| Compound | Symmetry | Case | Theory | Result |
|---|---|---|---|---|
| GaNaO₈Se₂ | C2/m, monoclinic | (0 0 1) surface | r²SCAN+rVV10 | semilocal electron affinity 3.07 eV; semilocal ionisation energy 6.56 eV |
| Al₅Sb₃Te₃ | Cm, monoclinic | (0 1 0) surface | r²SCAN+rVV10 | surface energy 0.65 J/m2 |
| AuO₆Sc₃ | P1̄, triclinic | (0 0 1) surface, atoms: as cut | DFT (r2SCAN) | semilocal ionisation energy 4.44 eV; semilocal electron affinity 2.16 eV |
| Ni7PtSi8 | P-1 | - | revTPSS | volume 12.1 Å³/atom |